Calculated properties

crystal; system; method; remark; minimum He ion energy to give the threshold recoil [eV]; minimum Ne ion energy to give the threshold recoil [eV]; minimum Ar ion energy to give the threshold recoil [eV]; minimum Kr ion energy to give the threshold recoil [eV]; minimum Xe ion energy to give the threshold recoil [eV]; minimum electron energy to give the threshold recoil [keV]
F-modified Cu(111) (9.1 F nm⁻² added to the bare surface); recoil ejection of F from the surface, outermost surface F, 3-fold coordinated to Cu, kicked straight out along the normal, lateral cell area 0.66 nm², 0 K; r2SCAN molecular dynamics; "this method missed its lab check on differences between elements' cohesive energies; from the kinematics of one elastic head-on hit from behind, so not a sputtering threshold"; 6.90; 3.97; 4.54; 6.58; 8.98; 33.3
initially bare cubic TaN(100), then modified (added O: 5.2 per nm²); recoil ejection of N from the surface, kick along the outward normal to the N atom, which has 3 N-Ta bonds to the surface and lies 0.81 Å below the highest atom, 0.77 nm² cell at 0 K; r2SCAN molecular dynamics; "not checked against measurements; r2SCAN probably overstates the slab's magnetism; a weaker kick sends it skimming sideways, and might free it in the end; from the kinematics of one elastic head-on hit from behind, so not a sputtering threshold"; 14.3; 10.2; 12.9; 20.1; 28.4; 59.6
slab of Si0.5Ge0.5(100)-(2×1) with each dimer atom capped by a single H and HCl subsequently added at an areal density of 0.8 nm⁻²; recoil ejection of H from the surface, H knocked outward at 0° to the surface normal, starting 0.41 Å below the highest atom, 1 H-Ge bond to the substrate, 1.22 nm² supercell at 0 K; r2SCAN molecular dynamics; "not checked against measurements; from the kinematics of one elastic head-on hit from behind, so not a sputtering threshold"; 5.05; 17.9; 33.8; 69.1; 107; 1.49
initially bare TiN(111), ending in Ti, then modified (N replaced by 3 Cl: 3.2 per nm²); recoil ejection of Cl from the surface, kick along the outward normal to the Cl atom, which has 3 Cl-Ti bonds to the surface and is outermost, 0.93 nm² cell at 0 K; r2SCAN molecular dynamics; "not checked against measurements; from the kinematics of one elastic head-on hit from behind, so not a sputtering threshold"; 13.3; 5.24; 4.86; 5.80; 7.24; 73.1